intermetallic Fe4Rh2Pd3 (space group P-3m1) by r2SCAN meta-GGA => worst-axis ρ0λ 13.4 ×10⁻¹⁶ Ω m², spin polarization of the current 80 %
intermetallic MgPt4ZnGa2 (space group R-3m) by r2SCAN meta-GGA => worst-axis ρ0λ 11.5 ×10⁻¹⁶ Ω m²
AlSbTe3 (space group P2_1/m) by r²SCAN+rVV10 (remark: elastically unstable) => elastic stiffness C11 36.0 GPa, elastic stiffness C12 9.0 GPa, elastic stiffness C13 7.7 GPa, elastic stiffness C22 58.9 GPa, elastic stiffness C23 10.9 GPa, elastic stiffness C33 39.1 GPa
CsAlMo2O8 (cesium aluminum molybdenum oxide) (space group P-3m1) by r2SCAN meta-GGA => average Bader volume per Cs atom 35.1 Å^3, average Bader volume per Al atom 3.2 Å^3, average Bader volume per Mo atom 11.5 Å^3, average Bader volume per O atom 17.6 Å^3
Ba2Pd6CuGe (barium palladium copper germanide) (space group C2/m) by r2SCAN meta-GGA => 450 nm reflectance 54 %, 550 nm reflectance 51 %, 633 nm reflectance 52 %, 650 nm reflectance 52 %
Sr2Au4Sn3Ge (strontium gold tin germanide) (space group P-4m2) by r2SCAN meta-GGA => partial DOS of Sr 4d states at EF per eV and Sr atom 0.34, partial DOS of Au 5d states at EF per eV and Au atom 0.10, partial DOS of Sn 5s states at EF per eV and Sn atom 0.051, partial DOS of Sn 5p states at EF per eV and Sn atom 0.50, partial DOS of Ge 4s states at EF per eV and Ge atom 0.094, partial DOS of Ge 4p states at EF per eV and Ge atom 0.39
intermetallic TaAgAu2 (space group P4/mmm) by r2SCAN meta-GGA => principal EFG component Vzz at the Ta site 11.4 ×10²¹ V/m², Ta-site field-gradient asymmetry parameter 0.00, magnitude of CQ(Ta) 875 MHz, highest pure quadrupole resonance frequency of tantalum 188 MHz, principal EFG component Vzz at the Ag site 1.92 ×10²¹ V/m², Ag-site field-gradient asymmetry parameter 0.00
ScMn3Si2 (scandium manganese silicide) (space group P6/mmm) by r2SCAN meta-GGA => bare conduction-electron plasma energy Ep 2.63 eV, lowest-energy plasmon 17.87 eV, total solar absorptance of an opaque surface 47 %, light transmittance τv of a 10 nm layer 21 %, average interband contribution to Im(ε) in the 800–2500 nm range 28
Sc2Mg2Tc (space group I4/mmm) by r2SCAN meta-GGA => dNN(Sc–Tc) 2.78 Å, nearest-neighbour spacing d(Mg–Mg) 3.09 Å
CaNb4O11 (calcium niobium oxide) (space group P6_322) by r²SCAN shifted to the HSE06 gap => n(0) 2.23, electronic contribution to the dielectric constant 4.98, n(589 nm) 2.31, static electronic birefringence 0.074, birefringence at 589 nm 0.085, V-number 21
intermetallic LaAu11Al (space group C2/m) by r2SCAN meta-GGA => average partial charge on lanthanum by Bader partitioning 1.82 e, average partial charge on gold by Bader partitioning -0.35 e, average partial charge on aluminum by Bader partitioning 1.97 e
DyHCl2 (space group P6_3/mmc) by r²SCAN+rVV10 (remark: 4f levels left out) => calculated bandgap energy 4.72 eV
SnGe2Se3 (space group P2_1/m) by r²SCAN+rVV10 => formation energy relative to the convex hull 42 meV atom⁻¹, E_coh per atom 3.56 eV/atom, density 5.67 g/cm^3, heat of formation with spin-orbit effects included -0.274 eV/atom
intermetallic Y5CuBi3 (space group P-62m) by r²SCAN+rVV10 => average Bader volume per Y atom 18.3 Å^3, average Bader volume per Cu atom 23.8 Å^3, average Bader volume per Bi atom 40.8 Å^3
Pd5InTe (palladium indium telluride) (space group P4/mmm) by r2SCAN meta-GGA (remark: metallic, and in good metals electrons carry most of the heat) => electronic thermal conductivity κe at room temperature estimated using the Wiedemann-Franz law 28 W/(m·K), B/G 3.67, longitudinal elastic wave velocity (vl) 4.24 km/s, transverse acoustic velocity 1.90 km/s, average elastic wave velocity vm 2.14 km/s, characteristic Debye temperature Θ 245 K, minimum phonon thermal conductivity 0.66 W/(m·K)
Na3ZrF7 (space group Cm) by r2SCAN meta-GGA => energy spacing of the two uppermost valence bands 0.09 eV